Computed values

amorphous indium-zinc oxide (1:1 In:Zn), 90 O atoms, pristine structure from quench run 5; LAK on r2SCAN geometries (remark: such values missed their lab check; a learned potential made the glass); mean absolute ¹⁷O quadrupolar coupling constant C_Q over all sites 2.56 MHz; mean abs(C_Q) of ¹⁷O (16 sites, O–metal CN = 3) 3.84 MHz; mean abs(C_Q) of ¹⁷O (71 sites, O–metal CN = 4) 2.32 MHz; mean abs(C_Q) of ¹⁷O (3 sites, O–metal CN = 5) 1.49 MHz
wurtzite AlN (P63mc), Ti on Al's site next to Zr on Al's site, charge -1, spin 1/2, about Cs symmetry, nucleus: Zr with 5 N at 2.09 to 2.59 Å, part of the defect and with the most spin; DD-PBE0 on HSE06 geometries (remark: not checked against measurements; the ground state is unsure); quadrupole interaction constant eQV_zz/h for zirconium-91 34.4 MHz
SiC (silicon carbide) (P63mc, no. 186), iron on the silicon sublattice at the Si core of a basal 90° Shockley partial, 4H polytype, Burgers vector 1/3⟨1-100⟩, line along ⟨11-20⟩, glide plane (0001), core structure: glide set, with the double-period reconstruction, one defect per 12.3 Å of line; HSE06 on r2SCAN geometries (remark: not checked against measurements); thermodynamically stable defect charge state at the core, midgap Fermi level 0.00 e; lowest-formation-energy charge state in the bulk crystal, EF at midgap -1 e; core-site defect level (+2/+1) above bulk Ev 0.75 eV; core-site defect level (+1/0) above bulk Ev 0.82 eV; core-site defect level (0/-1) above bulk Ev 1.95 eV; core-site defect level (-1/-2) above bulk Ev 2.66 eV
Ti3SiC2 (titanium silicon carbide) (P63/mmc, no. 194), Mg_i diffusion; RPBE on r2SCAN geometries (remark: not checked against measurements; a lower, disordered structure isn't counted); migration energy in the (001) plane 0.18 eV; transition-state solution energy of Mg, highest saddle, vs. elemental bulk Mg 2.63 eV
amorphous oxide with a metal composition of In:Ga:Zn = 2:3:1, O atom (bonded to 2 In and 1 Ga; 3.29 Å from the defect) at an O vacancy (charge 0; the missing O was bonded to 1 In and 2 Ga; nearest metals Ga at 1.6 Å, In at 1.7 Å, Ga at 2.8 Å, Ga at 3.2 Å and Ga at 3.6 Å); HSE06 on r2SCAN geometries (remark: such values missed their lab check; a learned potential made the glass; includes a lasting rearrangement of the glass); ¹⁷O NMR quadrupolar coupling parameter C_Q 4.93 MHz
α-cristobalite SiO2(101) with 4.9 single silanols per nm², reaction O-GaEt2* + H → O-GaEt(CH2CH2)* + H2 (hydrogen abstraction by a radical; following O-H* + GaEt3 → O-GaEt2* + C2H6; the grafted Ga is bonded to one O and one OH of the surface), 1.63 nm² cell; RPBE//r2SCAN+rVV10 (remark: not checked against measurements); overall reaction energy ΔE (isolated reactants → isolated products) -0.36 eV; energy of the adsorbed products relative to the separated reactants, prior to desorption -0.36 eV; ΔE_des (gaseous product) 0.00 eV
amorphous indium-gallium oxide (2:1 In:Ga), O atom (neighbours Ga at 1.82 Å (which has 4 O), In at 2.09 Å (6 O), In at 2.16 Å (4 O); 3.12 Å from the defect) at an O vacancy (charge +1; the missing O was bonded to 2 In and 1 Ga; nearest metals In at 2.0 Å, Ga at 2.0 Å, In at 2.0 Å, In at 3.5 Å and In at 3.9 Å); LAK on r2SCAN geometries (remark: not checked against measurements; a learned potential made the glass; the structure isn't a minimum in HSE06; it may ionize in a larger cell; this form is never the stable one in HSE06); isotropic component of the ¹⁷O hyperfine tensor -72.0 MHz; principal value of A(¹⁷O) with the smallest magnitude -63.7 MHz; principal ¹⁷O hyperfine coupling constant of intermediate magnitude -63.9 MHz; ¹⁷O hyperfine tensor eigenvalue of greatest magnitude -88.6 MHz
ZrSSe stacked AbC AcB on a SnS2 layer, its Se side down and S side up (Se-Zr-S), sites labeled bottom to top, uppercase for anions and lowercase for cations, strained to the same lattice parameter; optB86b-vdW (remark: not checked against measurements); valence-band maximum (VBM) vs. vacuum above the slab -5.901 eV; CB edge position vs. top vacuum level -5.417 eV
amorphous SiO2 between TiN(001) electrodes with 1.7 more O per nm², Ti atom (bonded to 4 N at 2.08 to 2.12 Å; 2.1 Å from the defect's centre; 2.1 Å into the electrode from the electrode's other outer plane) at an N vacancy (4.2 Å into the electrode from the electrode's outer plane) in a stack; LAK ΔSCF on r2SCAN geometries (remark: atoms' shifts narrowly missed their lab check; one small model of the interface); Ti 2p3/2 BE (vs. EF, calibrated to one measured line) 454.35 eV; ΔEB(Ti 2p) relative to the electrode-interior average without the defect -0.62 eV
glassy TiSi2O6, one Ar atom; transition-state theory on rev-vdW-DF2 on r2SCAN+rVV10 geometries (remark: not checked against measurements; a learned potential made the glass; uncertain by an order of magnitude or more; a real film may be far more permeable); log10 of the permeation coefficient in mol/(m·s·Pa) (low-pressure limit, 25 °C, median of 5 cells) -38.5; log10 of the permeation coefficient in mol/(m·s·Pa) (low-pressure limit, 200 °C, median of 5 cells) -29.5; log10 of the permeation coefficient in mol/(m·s·Pa) (low-pressure limit, 400 °C, median of 5 cells) -25.0; log10 of the permeation coefficient in mol/(m·s·Pa) (low-pressure limit, 900 °C, median of 5 cells) -20.4
initially bare β-Si3N4(10-10), after replacing 3.0 N per nm² by 3 Br each, 1.32 nm² cell; r2SCAN+rVV10 (remark: a rebuilt layer, which a real surface needn't reach; from a provisional projection; this coverage is unstable against its neighbours, or a lower structure was missed); avg. ICOHP(Si–N) before modification (intact back bonds, lifted surface Si bound to 1 added Br) -9.23 eV; mean ICOHP after surface treatment for the intact silicon–nitrogen back bonds of a lifted surface Si attached to 1 added Br -7.46 eV
tantalum diffusion along the (10-13)[1-210] symmetric tilt grain boundary in hexagonal close-packed ruthenium; DFT (PBEsol) (remark: the same calculation in r2SCAN missed its lab check); relative energy of substitutional Ta, referenced to the most stable Ta state there 0.00 eV; energy of the Ta–vacancy complex on Ru sites above the most stable Ta configuration there 2.13 eV
clean iridium (111) surface, ordered monolayer of the alkyne C6H10 (R-C≡CH → RCC* + ½ H2, R = butyl), molecular coverage 3.93 nm⁻², 1 per periodic cell; r2SCAN+rVV10 on rev-vdW-DF2 geometries (remark: not checked against measurements; a thicker slab probably binds a little more strongly); ΔE_rxn per molecule (vs uncoated surface + gas, negative if favourable) -2.21 eV
α-tellurium dioxide, Cd_Te center, under the most favourable growth conditions for the dopant, Δμ_Cd = -2.05 eV and Δμ_Te = -0.97 eV relative to the elemental phases; r2SCAN with HSE06 band edges (remark: not checked against measurements); formation energy in the -2 charge state with the Fermi level at the valence band maximum 5.32 eV; defect formation enthalpy with the Fermi energy at midgap 1.15 eV
clean nickel (111) surface, ordered monolayer of the thiol C11H24OS (R-SH → RS* + ½ H2, R = 11-hydroxyundecyl), molecular coverage 4.81 nm⁻², 1 per periodic cell; rev-vdW-DF2 (remark: not checked against measurements; uncertain by about 0.2 μB); adsorption-induced change in the spin magnetic moment of the ferromagnetic slab -0.5 μB per molecule
amorphous indium-zinc oxide (1:2 In:Zn), O atom (bonded to 1 In and 3 Zn; 3.86 Å from the defect) at interstitial H (charge +1; as a hydroxyl; nearest metals Zn at 2.4 Å, Zn at 2.4 Å, Zn at 2.5 Å, Zn at 2.6 Å and In at 2.6 Å); HSE06 on r2SCAN geometries (remark: such values missed their lab check; a learned potential made the glass); ¹⁷O NMR quadrupolar coupling parameter C_Q -2.80 MHz
porous organosilicate glass (SiCOH) with two methyl groups to three Si (modelled as Si27C18O45H54), reaction Si-O + H2S → Si-SH + H-O of one molecule with one Si-O bond, at one 1.61 Å bond picked for a low transition state, with the attacked Si bonded to 4 O, and the leaving O to 2 Si at an angle of 146° to the bond; r2SCAN on r2SCAN+rVV10 geometries (remark: not checked against measurements; the glass is a bond-switching model); pre-reactive complex energy relative to the separated reactants (free molecule and empty glass) -0.18 eV
monoclinic hafnium oxide, S_O–Si_Hf pair, most stable geometry for each charge state; DD-r2SCAN (remark: not checked against measurements); minimum principal component of the elastic dipole tensor for q = 0 (positive = expansive) 4.1 eV; second-largest principal component of the elastic dipole tensor for charge state 0 (positive if the defect expands the lattice) 8.2 eV; largest principal value of the elastic dipole tensor in charge state 0 (positive for lattice expansion) 19.7 eV
the reaction Ta(CH3NCH2)(N(CH3)2)4* → Ta(N(CH3)2)4* + CH3NCH2* on N-terminated ε-TaN(10-11); harmonic transition-state theory on optB88-vdW//rev-vdW-DF2 (remark: the same calculation in rev-vdW-DF2 missed its lab check on barriers); log10(kf/s⁻¹) at 200 °C 10.7; log10(kf/s⁻¹) at 300 °C 11.2; log10(kf/s⁻¹) at 400 °C 11.5; log₁₀(k_−1/s⁻¹), reverse step, per site with θ = 1 for each reacting adsorbate, T = 300 °C -8.5
CH3 adsorbed on Co/Si-terminated CoSi(100) precovered with 3.2 Me-amd per nm², 1.56 nm² cell, Me-amd: N,N'-dimethylacetamidinate; rev-vdW-DF2 (remark: this method missed its lab check on clean surfaces; the layer has a lower arrangement that the search missed; the clean surface's cell may differ in width); ΔΔE_ads vs. clean surface (positive = weaker binding) 0.23 eV
hydroxylated α-Al2O3(0001), with 15.3 bridging OH per nm², reaction OH* + H2O2 → OOH* + H2O (surface group's replacement), 1.37 nm² cell; RPBE//r2SCAN+rVV10 (remark: not checked against measurements; a lower path may exist; the path ends above the lowest product, and the step's own rise may be far lower; the product isn't quite the equation's); effective barrier with desorption included (largest climb from any state to a later one along the reaction path) 2.82 eV
substitutional C on the Si site near the interface of SiO2 on the polar faces of 4H-SiC, model 3, 5.1 Å into the amorphous SiO2 from interface 1, the Si face, (0001), of 4H-SiC against SiO2, at a site bonded to 4 O, Fermi level at the VBM of 4H-SiC, against graphite and Si; HISS (remark: one site in one model; not checked against measurements); formation energy of the defect with charge q = 0 7.87 eV; formation energy of the defect with charge q = -1 11.49 eV
monoclinic zirconia (P21/c, no. 14), Ta_Zr–V_O pair, charge 0, spin 1/2, on the O site with 4 Zr at a mean 2.21 Å, about C1 symmetry, nucleus: Zr with 7 O at 2.04 to 2.27 Å, 3.58 Å from the atom with the most spin; r2SCAN on HSE06 geometries (remark: hardly checked against measurements for such a metal; the isotropic part lacks core polarization; in a test radical the isotropic part was over 25% off the all-electron value); ⁹¹Zr dipolar hyperfine term T (A∥ = a_iso + 2T) 0.43 MHz
TaAs (tantalum arsenide) (I41md, no. 109), unsupported 1.17-nm-thick nanosheet with (001) faces, made, 8-atomic-layer asymmetric slab, ordered H adsorption on the Ta-terminated top side at 8.4 × 10¹⁴ atoms/cm², 300 K, conduction along the high-conductance in-plane <100> axis; RPBE on rescaled r2SCAN geometries (remark: not checked against measurements; for the clean film: a lower magnetic state may have been missed); ballistic conductance normalized to the clean-film value in the same crystallographic direction 1.30